At the HISS level, an O vacancy near the interface of amorphous La2O3 on amorphous HfO2 (1.2 Å into the amorphous HfO2 from interface 2, at a site bonded to 3 Hf + 1 La) (remark: one site in one model; a lower structure may be missing; the same calculation in HSE06 missed its lab check) shows an effective electron correlation energy, U_eff, of the defect in charge state +1 of -0.24 eV.
According to HSE06, an O vacancy near the interface of HfO2 on Ga-terminated GaAs(001) (4.4 Å into the amorphous HfO2 from interface 2, the lower cation-terminated (001) face of GaAs against HfO2, at a site bonded to 3 Hf) (remark: one site in one model; a lower structure may be missing; this method missed its lab check) has an effective electron correlation energy, U_eff, of the defect in charge state +1 of 0.17 eV.
According to HSE06, Zn_Hf point defect close to the interface of amorphous HfO2 on amorphous InGaZn4O7 (within a-HfO2, 5.9 Å beyond interface 1, first shell of 6 O) (remark: one site in one model; includes a wider rearrangement of the stack; involves a charge at which the stack's own anions bond to each other; not converged with the cell's size; this method missed its lab check) has an effective electron correlation energy, U_eff, of the defect in charge state -1 of -0.90 eV.
According to r2SCAN, V_Ga near the interface of SiO2 on polar Al0.25Ga0.75N surfaces (at 5.8 Å into Al0.25Ga0.75N off interface 1, the Al0.25Ga0.75N (0001) metal-polar face bordering SiO2, with bonds to 4 N) (remark: one site in one model; the defect moves or rebonds away from this site; includes a wider rearrangement of the stack; not converged with the cell's size; an unsure charge correction; the same calculation in HSE06 missed its lab check) has an effective electron correlation energy, U_eff, of the defect in charge state +3 of 1.00 eV.
According to HISS, the C-on-Si substitutional center near the interface of SiO2 with the polar basal planes of 4H-SiC (4H-SiC(000-1)/a-SiO2, C face, interface 2, 5.2 Å into a-SiO2, site coordinated by 4 O) (remark: one site in one model; not converged with the cell's size; the same calculation in HSE06 missed its lab check) has an effective electron correlation energy, U_eff, of the defect in charge state -1 of -3.06 eV.
At the HISS level, nitrogen on the oxygen site near the Al2O3/Al0.25Ga0.75N(0001) interface (Al2O3/Al0.25Ga0.75N interface #2 (N-polar, (000-1)), 2.9 Å on the amorphous Al2O3 side, bonded to 3 Al) (remark: one site in one model; includes a wider rearrangement of the stack; not converged with the cell's size; its depth differs with its charge; the same calculation in HSE06 missed its lab check) shows an effective electron correlation energy, U_eff, of the defect in charge state +2 of 1.45 eV.
At the HSE06 level, O interstitial near the amorphous HfO2/amorphous In2O3 interface (d = 3.1 Å from interface 1 into a-HfO2, bonding: 3 Hf (q = 0), 3 Hf (q = -2)) (remark: one site in one model; includes a wider rearrangement of the stack; the defect moves or rebonds away from this site; not converged with the cell's size; its depth differs with its charge; this method missed its lab check) shows an effective electron correlation energy, U_eff, of the defect in charge state -1 of -1.58 eV.
At the HISS level, H_i near the SiO2/GaN(1-100) interface (z = 3.3 Å into a-SiO2 (z = 0 at interface 1), nearest bonded atoms 1 O at q = +1 and 1 Si at q = -1) (remark: one site in one model; its depth differs with its charge; the same calculation in HSE06 missed its lab check) shows an effective electron correlation energy, U_eff, of the defect in charge state 0 of -3.21 eV.
At the TASK level, Cl interstitial near the amorphous Al2O3/amorphous InGa3Zn2O8 interface (1.3 Å into amorphous InGa3Zn2O8 from interface 2, bonded to 1 Ga + 1 In + 1 Zn at charge +1 and to 1 Ga + 1 Zn at charge -1) (remark: one site in one model; includes a wider rearrangement of the stack; involves a charge at which the stack's own anions bond to each other; the defect moves or rebonds away from this site; not converged with the cell's size; the same calculation in HSE06 missed its lab check) shows an effective electron correlation energy, U_eff, of the defect in charge state 0 of -0.97 eV.
According to TASK, interstitial O near the HfO2/Si(001) interface (0.7 Å into the Si from interface 1, the upper (001) face of Si against HfO2, bonded to 2 Si at charge 0, bonded to 1 Hf + 2 Si at charge -2) (remark: one site in one model; not converged with the cell's size; the same calculation in HSE06 missed its lab check) has an effective electron correlation energy, U_eff, of the defect in charge state -1 of -2.09 eV.
According to TASK, Ga vacancy near the pseudomorphic Al0.5Ga0.5N/GaN(0001) interface (1.0 Å into GaN from interface 1, Ga-face GaN (0001) / Al0.5Ga0.5N, 4-fold N coordination) (remark: one site in one model; the same calculation in HSE06 missed its lab check) has an effective electron correlation energy, U_eff, of the defect in charge state -1 of 0.45 eV and an effective electron correlation energy, U_eff, of the defect in charge state -2 of 0.43 eV.
At the TASK level, C on Si's site near the interface of Al2O3 on 4H-SiC(0001) (3.4 Å into the 4H-SiC from interface 1, the Si face, (0001), of 4H-SiC against Al2O3, at a site bonded to 4 C) (remark: one site in one model; the same calculation in HSE06 missed its lab check) shows an effective electron correlation energy, U_eff, of the defect in charge state 0 of 3.90 eV and an effective electron correlation energy, U_eff, of the defect in charge state -1 of -0.49 eV.
According to r2SCAN, interstitial O near the interface of SiO2 on Si3N4 (1.5 Å into the amorphous Si3N4 from interface 2, bonded to 3 Si at charge +2, bonded to 2 Si at charge -2) (remark: one site in one model; includes a wider rearrangement of the stack; the defect moves or rebonds away from this site; its depth differs with its charge; the same calculation in HSE06 missed its lab check) has an effective electron correlation energy, U_eff, of the defect in charge state 0 of 1.65 eV.
According to HSE06 (relaxed in HSE06), interstitial oxygen in amorphous gallium zinc oxide (Ga:Zn = 2:1) (at a site where it rests at charge 0 as a peroxide ion, with O bonded to Ga at 1.95 Å, Zn at 2.03 Å, Ga at 2.03 Å, and O bonded to Ga at 1.99 Å, Zn at 2.22 Å) (remark: a learned potential made the glass; not checked against measurements, and a related check on crystals missed; one site in one model; includes a lasting rearrangement of the glass; a lower form of another sort isn't counted) has an effective correlation energy U_eff of -1.25 eV.
According to HSE06, a near-interface Si vacancy, ZrO2/SiO2 on (001) Si (in Si, 1.7 Å from interface 1 (upper Si(001) face in contact with SiO2), site coordinated by 4 Si) (remark: one site in one model; a nearby site is lower; a lower state of another sort isn't counted; includes a wider rearrangement of the stack; not converged with the cell's size; this method missed its lab check) has an effective electron correlation energy, U_eff, of the defect in charge state -1 of 0.53 eV.
At the TASK level, V_Si near the fully strained Si0.5Ge0.5/Si(001) heterointerface (Si side of interface 1, 4.8 Å in, site bound to 4 Si) (remark: one site in one model; the same calculation in HSE06 missed its lab check) shows an effective electron correlation energy, U_eff, of the defect in charge state 0 of 0.53 eV and an effective electron correlation energy, U_eff, of the defect in charge state -1 of 0.07 eV.
According to HISS, an O vacancy near the interface of Hf0.5Zr0.5O2/SiO2 on Si(001) (1.0 Å into the amorphous SiO2 from interface 4, the lower (001) face of Si against SiO2, at a site bonded to 2 Si) (remark: one site in one model; not converged with the cell's size; the same calculation in HSE06 missed its lab check) has an effective electron correlation energy, U_eff, of the defect in charge state +1 of -1.59 eV.
According to HISS, O interstitial in amorphous InGaZnO4 (cooling rate 270 K/ps) (at a site where it sits at charge 0 as a peroxide ion, one O bonded to In at 2.15 and 2.21 Å and Zn at 2.36 Å, the other O to Zn at 1.99 and 2.12 Å) (remark: a learned potential made the glass; not checked against measurements, and a related check on crystals missed; a single hole may be bound too weakly; one site in one model; a lower form of another sort isn't counted) has an effective correlation energy U_eff of -1.26 eV.
At the r2SCAN level, substitutional Zr on the Si site near the interface of orthorhombic Hf0.5Zr0.5O2(100) on amorphous SiO2 (within a-SiO2, 1.1 Å beyond interface 1, first shell of 4 O) (remark: one site in one model; involves a charge at which the stack's own anions bond to each other; the same calculation in HSE06 missed its lab check) shows an effective electron correlation energy, U_eff, of the defect in charge state +1 of -0.74 eV.
At the TASK level, O interstitial near the amorphous HfO2/amorphous InGaZnO4 interface (0.8 Å into the amorphous InGaZnO4 from interface 2, bonded to 1 Hf + 1 In + 1 O at charge +1, bonded to 1 Ga + 2 Hf at charge -2) (remark: one site in one model; includes a wider rearrangement of the stack; the defect moves or rebonds away from this site; not converged with the cell's size; its depth differs with its charge; the same calculation in HSE06 missed its lab check) shows an effective electron correlation energy, U_eff, of the defect in charge state -1 of -1.48 eV.
According to HSE06, interstitial oxygen in amorphous gallium zinc oxide (Ga:Zn = 1:2) (at a site where it rests at charge 0 as a peroxide ion, with O bonded to Zn at 1.97 Å, Ga at 2.21 Å, Zn at 2.24 Å, and O bonded to Zn at 1.93 Å, Zn at 2.00 Å) (remark: a learned potential made the glass; not checked against measurements, and a related check on crystals missed; a single hole may be bound too weakly; one site in one model; includes a lasting rearrangement of the glass; a lower form of another sort isn't counted) has an effective correlation energy U_eff of -1.61 eV.
At the r2SCAN level, an Al vacancy near the interface of pseudomorphic Al0.25Ga0.75N on GaN(0001) (3.5 Å into the Al0.25Ga0.75N from interface 2, the N face, (000-1), of GaN against Al0.25Ga0.75N, at a site bonded to 4 N) (remark: one site in one model; the defect moves or rebonds away from this site; the same calculation in HSE06 missed its lab check) shows an effective electron correlation energy, U_eff, of the defect in charge state +3 of 0.80 eV.
According to HISS, an O vacancy near the Al2O3/As-terminated In0.5Ga0.5As(001) interface (1.8 Å from the upper As-terminated (001) face of In0.5Ga0.5As, interface 1, into amorphous Al2O3, 4 Al bonded) (remark: one site in one model; the carrier is trapped on other atoms nearby; the same calculation in HSE06 missed its lab check) has an effective electron correlation energy, U_eff, of the defect in charge state 0 of 1.64 eV.
At the TASK level, interstitial H near the interface of SiO2 on Si0.75Ge0.25(110) strained to Si (9.4 Å into the Si0.75Ge0.25 from interface 2, bonded to 1 Ge + 1 Si at charge +1, bonded to 1 Si at charge -1) (remark: one site in one model; includes a wider rearrangement of the stack; its depth differs with its charge; the same calculation in HSE06 missed its lab check) shows an effective electron correlation energy, U_eff, of the defect in charge state 0 of -0.24 eV.
At the HISS level, an O vacancy near the interface of orthorhombic HfO2(100) on amorphous SiO2 (1.8 Å into the orthorhombic HfO2 from interface 1, at a site bonded to 3 Hf) (remark: one site in one model; the same calculation in HSE06 missed its lab check) shows an effective electron correlation energy, U_eff, of the defect in charge state 0 of 1.39 eV and an effective electron correlation energy, U_eff, of the defect in charge state -1 of -0.51 eV.
At the DD-PBE0 level, interstitial O in amorphous In-Zn oxide (In:Zn = 5:1) (at a site where it rests at charge 0 as a peroxide ion, with O bonded to Zn at 1.98 Å, Zn at 2.05 Å, In at 2.22 Å, and O bonded to Zn at 2.01 Å, In at 2.42 Å, In at 2.44 Å) (remark: a learned potential made the glass; not checked against measurements, and a related check on crystals missed; a single hole may be bound too weakly; one site in one model; includes a lasting rearrangement of the glass; a lower form of another sort isn't counted) shows an effective correlation energy U_eff of -1.18 eV.
According to HSE06, an In-vacancy defect near the interface of pseudomorphically strained In0.5Ga0.5As on InP(001) (0.8 Å into InP from interface no. 1, site having 2 As and 2 P atoms as bonding partners) (remark: one site in one model; the defect moves or rebonds away from this site; not converged with the cell's size; this method missed its lab check) has an effective electron correlation energy, U_eff, of the defect in charge state +2 of -0.56 eV and an effective electron correlation energy, U_eff, of the defect in charge state +1 of 1.16 eV.
At the TASK level, O at an interstitial site near the interface between (001)-oriented bixbyite In2O3 and an amorphous Al2O3 overlayer (0.0 Å into the amorphous Al2O3 from interface 2, bonded to 1 Al + 1 In + 1 O at charge +2, bonded to 4 In at charge -2) (remark: one site in one model; not converged with the cell's size; the same calculation in HSE06 missed its lab check) shows an effective electron correlation energy, U_eff, of the defect in charge state +1 of 0.50 eV.
According to r2SCAN, N_O point defect close to the interface of amorphous HfO2 on amorphous InGa3Zn2O8 (1.9 Å deep in the a-HfO2 layer measured from interface 1, bonded to 3 Hf and 1 Zn) (remark: one site in one model; includes a wider rearrangement of the stack; the same calculation in HSE06 missed its lab check) has an effective electron correlation energy, U_eff, of the defect in charge state +1 of 0.67 eV and an effective electron correlation energy, U_eff, of the defect in charge state 0 of -0.64 eV.
At the HSE06 level, nitrogen substituting for oxygen in amorphous gallium zinc oxide with Ga:Zn = 1:1 (7-site average, replaced O surrounded by 2 Ga and 1 Zn) (remark: a learned potential made the glass; not checked against measurements, and a related check on crystals missed; a single hole may be bound too weakly) shows an effective correlation energy U_eff of 0.56 eV.
According to HSE06, interstitial H near the GeO2/Ge(110) interface (d = 4.8 Å from interface 2 into a-GeO2, bonding: 1 O (q = +1), 1 O (q = -1)) (remark: one site in one model; the H stays a proton, with its electrons on the stack's own atoms; its depth differs with its charge; this method missed its lab check) has an effective electron correlation energy, U_eff, of the defect in charge state 0 of -0.85 eV.
At the TASK level, H_i near the HfO2/GaN(0001) interface (N-face (000-1) GaN/HfO2 interface 2, 5.1 Å on the GaN side, bonded to 1 N in charge state +1, to 3 Ga in charge state -1) (remark: one site in one model; the same calculation in HSE06 missed its lab check) shows an effective electron correlation energy, U_eff, of the defect in charge state 0 of -2.62 eV.